We ran r²SCAN with HSE06's shift on amorphous Ge25In20Se55 (remark: a learned potential made the glass) and found that its n (λ = 1550 nm) is 3.220.
When Ga$_{30}$Ge$_{25}$As$_{15}$Se$_{30}$ glass is calculated with r²SCAN with HSE06's shift (remark: a learned potential made the glass), the n (λ = 1550 nm) is 3.737.
We ran r²SCAN with HSE06's shift on As$_{22}$Te$_{50}$Se$_{6}$S$_{22}$ glass (remark: a learned potential made the glass) and found that its n (λ = 1550 nm) is 3.952.
We ran r²SCAN with HSE06's shift on Ge$_{21}$As$_{13}$Te$_{45}$S$_{21}$ glass (remark: a learned potential made the glass) and found that its n (λ = 1550 nm) is 3.648.
When Ge$_{42}$Se$_{58}$ glass is calculated with r²SCAN with HSE06's shift (remark: a learned potential made the glass), the n (λ = 1550 nm) is 2.886.
We ran r²SCAN with HSE06's shift on Ge$_{43}$As$_{26}$Te$_{31}$ glass (remark: a learned potential made the glass) and found that its n (λ = 1550 nm) is 4.710.
We ran r²SCAN with HSE06's shift on Ge$_{35}$As$_{17}$Te$_{48}$ glass (remark: a learned potential made the glass) and found that its n (λ = 1550 nm) is 4.376.
We ran r²SCAN with HSE06's shift on Ge$_{11}$As$_{8}$Se$_{81}$ glass (remark: a learned potential made the glass) and found that its n (λ = 1550 nm) is 2.641.
We ran r²SCAN with HSE06's shift on Sb$_{42}$Te$_{58}$ glass (remark: a learned potential made the glass) and found that its n (λ = 1550 nm) is 4.923.
When amorphous Ge30Te46Se24 is calculated with r²SCAN with HSE06's shift (remark: a learned potential made the glass), the n (λ = 1550 nm) is 3.662.
When In$_{6}$Ge$_{46}$Se$_{48}$ glass is calculated with r²SCAN with HSE06's shift (remark: a learned potential made the glass), the n (λ = 1550 nm) is 3.850.
When In$_{11}$Ge$_{40}$Te$_{49}$ glass is calculated with r²SCAN with HSE06's shift (remark: a learned potential made the glass), the n (λ = 1550 nm) is 4.679.
When As$_{27}$Se$_{73}$ glass is calculated with r²SCAN with HSE06's shift (remark: a learned potential made the glass), the n (λ = 1550 nm) is 2.790.
When Ge$_{23}$Sb$_{12}$Se$_{65}$ glass is calculated with r²SCAN with HSE06's shift (remark: a learned potential made the glass), the n (λ = 1550 nm) is 2.623.
We ran r²SCAN with HSE06's shift on Ge$_{37}$Se$_{42}$S$_{21}$ glass (remark: a learned potential made the glass) and found that its n (λ = 1550 nm) is 2.498.
When amorphous As10Ge6Te76Se8 is calculated with r²SCAN with HSE06's shift (remark: a learned potential made the glass), the n (λ = 1550 nm) is 4.507.